Computed values

We ran r2SCAN+rVV10 on HCl/hydroxylated In2O3(111) (bixbyite, 4.5 HCl per nm² adsorbed on a surface with 3.4 bridging OH per nm²) (1.78 nm² supercell) (remark: a rebuilt layer, which a real surface needn't reach; from a provisional projection) and found that its mean Cl-In ICOHP for added Cl bonded to 1 In is -4.57 eV and its ⟨ICOBI⟩(Cl–In), added Cl, CN_In = 1 is 0.62.
When the clean (110) surface of InP following HCl adsorption to a coverage of 0.7 molecules/nm² (1.47 nm² supercell) is calculated with r2SCAN+rVV10 (remark: from a provisional projection), the mean Cl-In ICOHP for added Cl bonded to 1 In is -5.32 eV and the ⟨ICOBI⟩(Cl–In), added Cl, CN_In = 1 is 0.80.